First-principles data

Mg3VO4 (I4132) / r2SCAN+U / ΔEf -2.82 eV/atom
CuHfTaTe5 (P21/c, #14) / r2SCAN+rVV10 / ΔEf -0.54 eV/atom